| Compound | Space group | Theory | Remark | Result |
|---|---|---|---|---|
| Rb6MnCl8 | Fm-3m | r2SCAN+U+rVV10 | - | cell volume per atom 35.4 Å3/atom |
| Tl2CoF4 | C2/m | r2SCAN+U | elastically unstable | theoretical density 7.70 g cm⁻³ |
| WPd2Pt2 | C2/m | r2SCAN | - | elastic modulus c46 -11.4 GPa |
| AgSbOSe | P4/nmm | r2SCAN shifted to the HSE06 gap | - | n⊥c (λ = 589 nm) 4.08; refractive index at 589 nm for light polarized along c 4.44 |
| Y2Fe3Rh | P63/mmc | r2SCAN | - | electronic DOS at the Fermi energy 0.62 per eV per atom |
| Ti2VRh | P4/mmm | r2SCAN | - | spectral width of the hyperbolic regime 0.00 eV; ⟨ε2^inter⟩ (800–2500 nm) 47 |
| ZrBe5 | P6/mmm | r2SCAN | - | mean Zr Bader volume 14.4 Å³; mean Be Bader volume 9.6 Å³ |
| MgTi2Pt3 | Cmmm | r2SCAN | - | Ti 3d projected DOS at the Fermi level (states/eV per Ti atom) 1.02; Pt 5d projected DOS at the Fermi level (states/eV per Pt atom) 0.25 |